Calculated properties

Formula  Symmetry  Method  Result
YbNi2Zn3  P6/mmm  DFT-r2SCAN  resistivity times mean free path along worst axis 15.8 ×10⁻¹⁶ Ω m²
Y3RuIn3Ge2  P-62m  DFT-r2SCAN  nearest neighbours (Ru–In) 2.78 Å; nearest neighbours (In–Ge) 2.83 Å; nearest neighbours (Y–Ru) 2.97 Å